We ran HSE06 ΔSCF on r2SCAN geometries on the calcium–lithium complex (Ca_Ga–Li_i) in beta-Ga2O3 (charge 0, on the Ga site with 6 O at 1.94 to 2.07 Å, atom: Li with 3 O at 1.74 to 1.80 Å and 3 Ga at 2.36 to 2.51 Å, part of the defect) (remark: such values missed their lab check, which had only other elements) and found that its Li 1s XPS chemical shift vs. Li on the Ga site (q = -2) is 1.53 eV. We ran B3LYP-D4/C-PCM on the aqueous cleavage of the Ga-O bond of Ga(OH)2(H2O)-OIn(OH)2(H2O) (a cluster model of an oxide of In, Ga, Zn or Sn, such as IGZO or ITO) by HF with H3O⁺ (3 further explicit waters, etchant at 1 mol/L, its parts already together, a path on which the metal first binds the new group) (remark: this method missed its lab check; the metal has fewer neighbors than in many solids, so may react far more easily than its film; the metal may hold too few waters; ωB97M-V's barriers on metals are below measured ones; forms with a further bridge, which can be much lower, were left out) and found that its Gibbs free energy at 25 °C of the upper point relative to the lower point (points taken from the ωB97M-V barrier) is 38.6 kJ/mol. We ran r2SCAN+rVV10 on the band of the N-H stretch of hydrogen-bonded NH bonded to three Al (one mode per cell) at the reacting site after the step O-H* + HfCl4 → O-HfCl3* + HCl on AlN(10-10) surface with each top-layer Al capped by one OH and each top-layer N by one H (slab model with a cell area of 0.9 nm²) (remark: the product may have lower forms) and found that its mean length of the bonds involved in the stretch is 1.032 Å, its bond-projected interatomic force constant in Cartesian coordinates is 35.6 eV/Å² and its H···O H-bond distance is 2.17 Å. When a copper-for-tantalum substitution in Ta4N3 (space group I4/mmm) (NaCl-type lattice with ordered vacancies, most favourable of the nonequivalent sites) is calculated with RPBE on r2SCAN geometries (remark: not checked against measurements), the Cu impurity formation energy, referenced to bulk Cu and bulk Ta is 1.51 eV. When the nitrogen–scandium complex (N_O–Sc_Zr) in monoclinic ZrO2 (space group P21/c) (charge +1, spin 1/2, on the O site with 3 Zr at a mean 2.09 Å, about C1 symmetry, nucleus: N with 1 O at 1.38 Å, 1 Sc at 2.13 Å and 1 Zr at 2.25 Å, part of the defect and with the most spin) is calculated with HSE, the ¹⁴N principal hyperfine coupling constant (smallest in magnitude) is -6.87 MHz, the ¹⁴N A-tensor eigenvalue of intermediate magnitude is -9.64 MHz, the largest-magnitude principal value of the ¹⁴N hyperfine tensor is 112 MHz and the core spin-polarisation contribution to the ¹⁴N Fermi contact term is -40.0 MHz. When an N atom (bonded to 2 C and Ge, and to Cu of the surface) of intact adsorbed Ge(NMe2)4 on bare Cu(111) surface (at a coverage of 1.14/nm²) is calculated with r2SCAN on r2SCAN+rVV10 geometries (remark: the hole is probably overscreened in this small cell), the net Bader charge of the core-ionized nitrogen atom, core-hole charge included is -1.16 e and the increase in the adsorbate's Bader electron population with the core hole (an overestimate of the charge transfer) is 0.45. When the conversion of adsorbed CH3CH2OH to adsorbed CH3CH2O plus adsorbed hydrogen on Ir(111) covered beforehand by 1.9 hfac per nm² (1.61 nm² cell, hfac: hexafluoroacetylacetonate) is calculated with harmonic transition-state theory on r2SCAN+rVV10//rev-vdW-DF2 (remark: the same calculation in rev-vdW-DF2 missed its lab check on clean surfaces' barriers; any barrier to entering the layer is left out), the log10 of the reactive sticking coefficient at 300 °C, neglecting site blocking by the layer is -1.1. We ran r2SCAN+rVV10 on one triplet O2 molecule in amorphous Ta2O5 (at one cell's bottleneck, in a ring of 6 Ta and 6 O atoms, centred 1.8 Å from the nearest atom of the undisturbed glass, closest contact O to O 2.25 Å, at the transition state) (remark: a learned potential made the glass; bonds of the glass change; the search can miss sites where the gas takes an electron or reacts; the barrier is only a lower bound for its path; one of the path's saddles is unconfirmed, so the barrier may be too low; a lower path may be missing) and found that its largest harmonic wavenumber of the guest species with the host immobilized is 1430 cm^-1, its 2nd highest harmonic frequency from the guest-only partial Hessian is 360 cm^-1, its 3rd highest harmonic frequency of the guest (host atoms fixed) is 340 cm^-1, its harmonic vibrational frequency of the guest's 4th highest mode with the glass atoms frozen is 290 cm^-1 and its harmonic vibrational frequency of the guest's 5th highest mode with the glass atoms frozen is 170 cm^-1. We ran DD-r2SCAN + one-dimensional multiphonon theory with HSE06 coupling on the germanium–germanium complex (Ge_Si–Ge_Si) in β-Si3N4 (overall spin moment 0 μB when the defect charge is 0, 1 μB when it is -1) (remark: one charge is never the lowest (negative U); the pair isn't bound at some charges; the carrier changes its orbital on the way; from an extrapolated curve; such values missed their lab check badly, and real capture can be far faster) and found that its σn(T = 300 K) for direct multiphonon capture of an electron at a defect of charge 0 is 2.2e-15 cm². We ran r2SCAN+rVV10 on a surface O atom (bonded to H and 3 Al; 0.1 Å below the adsorbate-free surface's top heavy atom) beside the adsorbed product of the step NH3 → NH2* + H* (NH3 dissociates at a bond to H) on clean α-Al2O3(0001) (at a coverage of 0.73/nm²) (remark: the product may have lower forms) and found that its bonded O–H distance is 0.97 Å, its d_min(O–Al) is 1.88 Å and its maximum bond distance r_max(O–Al) is 2.04 Å. When a bismuth-for-aluminum substitution in rhombohedral LaAlO3 (space group R-3c) (most stable configuration of each charge state) is calculated with HSE (remark: rough, as the host's stress is far from linear; not checked against measurements), the V_rel (q = +2, EF = VBM) is 19.5 Å^3, the relaxation volume in charge state +2 with the Fermi level at the conduction band minimum is 16.6 Å^3, the ∂E^f/∂ε_biax, (001) plane, tensile ε > 0, q = +2, EF = VBM is -409 meV/% and the slope of defect formation energy vs. tensile strain, uniaxial stress along [100], charge +2, Fermi level at the valence band edge is -90 meV/%. When H2 adsorbed on Si-terminated tetragonal WSi2(112) precovered with 12.1 O per nm² (1.24 nm² cell) is calculated with r2SCAN+rVV10//rev-vdW-DF2 (remark: the same calculation in rev-vdW-DF2 missed its lab check on clean surfaces; the surface itself rearranges; may include a further rebuilding of the surface), the adsorption energy E_ads (negative = bound) is -0.10 eV and the E_ads − E_ads(clean surface), positive if weaker is -0.04 eV. We ran RPBE at r2SCAN's lattice on the nitrogen–nitrogen complex (N_O–N_O) in bixbyite In2O3 (charge +2, C2 symmetry, local vibrational mode: the only one, mainly a stretch of N-N) (remark: its lab check passed, but had no case like this) and found that its harmonic wavenumber is 1328 cm^-1. When Ge–N bond scission by HCl(aq) in the GeF3-NH2 cluster model of an oxidized Ge nitride surface (1 M pre-complexed etchant, +3 explicit H2O, associative route) is calculated with ωB97M-V/SMD//B3LYP-D4 (remark: this method missed its lab check), the ΔE‡_elec(gas) contribution to ΔG‡ (25 °C) is 108.0 kJ/mol, the ΔΔG‡_solv (continuum model, 25 °C) is -15.0 kJ/mol, the ΔZPE‡ at 25 °C is -7.8 kJ/mol, the thermal enthalpy term in the activation free energy at 25 °C is -1.3 kJ/mol and the ΔG‡ − ΔH‡ at 25 °C (entropic term, −TΔS‡) is 1.9 kJ/mol. We ran r2SCAN+rVV10 on a surface Hf atom (bonded to 6 O, and to I of the adsorbate; 3.1 Å below the adsorbate-free surface's top heavy atom) beside intact adsorbed SiI4 on OH-terminated amorphous HfO2 (6.7 OH nm⁻²) (at a coverage of 0.84/nm²) (remark: one small patch, and a learned potential made the glass; at best metastable, as a reacted form is lower) and found that its d_min(Hf–O) is 2.04 Å, its maximum bond distance r_max(Hf–O) is 2.21 Å and its Hf(surface)-I(adsorbate) bond distance is 3.22 Å. We ran HISS on a nitrogen-for-oxygen substitution in argutite (GeO2) (spin magnetic moments of 1 and 0 μB in charge states +4 and +3, respectively, metastable in charge state +3) (remark: it has rearranged away from the named sites; the same atoms are lower as another defect; one charge is never the lowest (negative U); such values missed their lab check) and found that its Franck–Condon shift dFC in charge state +4, from the geometry of charge state +3 is 1.69 eV, its Huang–Rhys factor S for relaxation in charge state +4 from the geometry of charge state +3 is 37, its ħΩ (charge +4, +4/+3 configuration coordinate) is 40 meV, its Franck–Condon shift dFC in charge state +3, from the geometry of charge state +4 is 2.00 eV, its Huang–Rhys factor S for relaxation in charge state +3 from the geometry of charge state +4 is 36 and its ħΩ (charge +3, +4/+3 configuration coordinate) is 52 meV.